- O-site N in amorphous Ga-Zn mixed oxide ([Ga]:[Zn] = 1:2), parent site O, CN = 4: Ga 1.87 Å, Zn 1.99 Å, Zn 2.20 Å, Zn 2.21 Å, Fermi level: CBM, references: ½N2, ½O2: HISS (remark: a learned potential made the glass; not checked against measurements, and a related check on crystals missed; a single hole may be bound too weakly; one site in one model) formation energy (charge 0) 4.31 eV
- dissociation of adsorbed RhI2 into adsorbed RhI and an adsorbed I atom on Si-terminated MnP-type RhSi(011) (axes b < a < c): optB88-vdW//rev-vdW-DF2 (remark: the same calculation in rev-vdW-DF2 missed its lab check) activation barrier from the adsorbed reactant 0.32 eV
- Br in place of one Si atom 4.9 Å below the Ni/Si-terminated NiSi(111) surface, axes b < a < c: RPBE on rescaled rev-vdW-DF2 geometries (remark: the same calculation in rev-vdW-DF2 missed its lab check on pure metals) substitution energy (Br taken from gaseous HBr minus ½ H2, Si returned to solid Si) 3.63 eV
- 1.85 at.% In-substituted Ge (Fd-3m, impurity density 8.1×10²⁰ cm⁻³), periodically doped with neutral impurities, r2SCAN cell parameters from before doping, excluding SOC, CB edge read at the L point: DFT-r2SCAN (remark: the same calculation in HSE06 missed its lab check) rise of the absorption edge (undoped host with as many holes in rigid bands) 0.677 eV, optical effective mass (undoped host with as many holes in rigid bands) 0.293 m_e, unscreened plasma energy (undoped host with as many holes in rigid bands) 1.95 eV
- dissociative electron capture by gaseous MoSCl2 to give MoSCl + Cl⁻: ωB97M-V//ωB97X-D3(BJ) (remark: not checked against measurements) thermochemical threshold energy at 0 K 0.52 eV
- Ir [Fm-3m], free-standing 0.77 nm thick (100) film, 4 atomic layers, with 6.7 H atoms/nm² adsorbed in an ordered layer on the top face: DFT-r2SCAN density of states at the Fermi level (per atom of the conductor) 1.22 states/(eV atom)
- the gas-phase dissociative electron attachment e⁻ + ReO2F3 → ReOF3⁻ + O: ωB97M-V//ωB97X-D3(BJ) (remark: not checked against measurements; far from the other functionals) thermochemical threshold energy at 0 K 2.37 eV
- a parallel bilayer of H-MoTe2 sliding from AbA BcB to AbA CaC stacking, at +1% biaxial strain, sites lettered from the bottom, anions in capitals: rev-vdW-DF2 (remark: not checked against measurements; sensitive to the choice of valence shells) interlayer binding energy 22.52 meV/Å², sliding barrier 23.77 meV per unit cell, sliding barrier per area 2.168 meV/Å², peak interlayer shear stress 535 MPa
- two-atom system of uncharged Pd and Au in free space, most stable electronic state found, E = 0 for the dissociated atoms: scalar-relativistic Hartree-Fock (remark: not checked against measurements) interaction energy (1.5 Å apart) 33.84 eV, interaction energy (1.6 Å apart) 22.15 eV, interaction energy (1.8 Å apart) 8.819 eV, interaction energy (2 Å apart) 2.927 eV, interaction energy (2.2 Å apart) 0.403 eV, interaction energy (2.4 Å apart) -0.571 eV
- the gas-phase reaction MoCp2Cl2 → MoCp2Cl + Cl: CCSD(T)//PBE0-D3(BJ) (remark: not checked against measurements) reaction enthalpy at 298 K 283.9 kJ/mol
- amorphous InGaZnO4 (cooled at 270 K/ps), O atom (bonded to 1 In, 2 Ga and 1 Zn; 3.96 Å from the defect) at interstitial H (charge +1; as a hydroxyl; nearest metals Ga at 2.4 Å, In at 2.6 Å, In at 2.8 Å, Zn at 2.9 Å and Ga at 3.1 Å): DFT-r2SCAN (remark: not checked against measurements; a learned potential made the glass; without the cell's charged background, about 0.2 eV higher per unit of positive charge; with the core hole its sign may differ) initial-state O 1s binding-energy shift (relative to its element's mean in the defect-free film) 0.44 eV, initial-state O 1s binding-energy shift (relative to the same atom without the defect) 0.14 eV
- clean (110) surface of InP following HCl adsorption to a coverage of 2.0 molecules/nm², removal of one surface atom as PCl3(g), surface unit cell of 1.47 nm²: rev-vdW-DF2//r2SCAN+rVV10 (remark: not checked against measurements; an upper bound) removal energy (at the easiest site found, with any ligands taken from the surface) 4.61 eV